Computed values

HSE06+D3(BJ)-ATM predicts that Ga6AlN7 [No. 12] has a calculated energy gap of 2.02 eV. PBE predicts that Co4HfTiGe4 [No. 65] (remark: without LO-TO splitting) has a highest-frequency Γ mode without LO–TO splitting of 348 cm^-1. PBEsol gives ilmenite sodium metaantimonate (+1% equibiaxial strain in (0001), other strain components zero) (remark: doubtful) a directional harmonic mean hole mass ⟨1/m_h*⟩⁻¹ of 4.601 m₀. PBE predicts that NiBi2 [No. 12] ((001)-plane biaxial strain: -2.4%) has a near-Fermi-level density of states (DOS, window half-width ≈ 0.2 eV) of 0.475 states/eV per atom, a total energy per atom referenced to zero strain of 7.530 meV per atom and an average in-plane stress (tensile positive) of -2.081 GPa.